Simulation summary

r2SCAN on HSE06 geometries run on m-ZrO2, osmium at the zirconium position (Os_Zr), charge -1, spin 1/2, about C1 symmetry, nucleus: Zr with 7 O at 2.04 to 2.29 Å, 3.34 Å from the atom with the most spin (remark: not checked against measurements) finished: ⁹¹Zr quadrupole coupling constant C_Q = -25.6 MHz
hybrid DFT (HSE06) run on ZrSiO4 [I41/amd], Al on Si's site next to N on O's site, charge +3, spin 1/2, about C1 symmetry, nucleus: Zr with 8 O at 2.08 to 2.65 Å, 3.44 Å from the atom with the most spin finished: ⁹¹Zr quadrupole coupling constant C_Q = -42.7 MHz, EFG asymmetry parameter η = 0.25, integrated spin magnetization in the atom's Voronoi volume = 0.012 electrons, net s-electron spin within the atom's projector augmented-wave sphere = 0.001 electrons, atomic p spin population ρ_p (PAW sphere) = 0.001 electrons, d-orbital spin population in the atom's PAW sphere = 0.006 electrons
DD-PBE0 on HSE06 geometries run on ordered Hf0.5Zr0.5O2 [#7], complex of tungsten at the hafnium position and yttrium at the zirconium position (W_Hf–Y_Zr), polar orthorhombic phase, Hf and Zr in alternate (001) planes, charge -1, spin 1, about C1 symmetry, nucleus: Zr with 7 O at 2.04 to 2.25 Å, 3.44 Å from the atom with the most spin (remark: not checked against measurements) finished: ⁹¹Zr quadrupole coupling constant C_Q = 17.0 MHz